Mo(PF3)2/Mo(110) adsorption system
functional: rev-vdW-DF2
remark: some starts fell apart, so it may be short-lived
shortest bond from adsorbate Mo to surface Mo: 2.43 Å
shortest bond from adsorbate P to surface Mo: 2.29 Å
Mo-P bond length within the adsorbate: 2.94 Å
longest F-P bond length within the adsorbate: 1.71 Å
Mo-F bond length within the adsorbate: 2.32 Å